Formula  Space group  Functional  Calculated E_g^dir [eV]
C₈H₁₈N₂Se₄  C2/m, no. 12  rVV10  1.489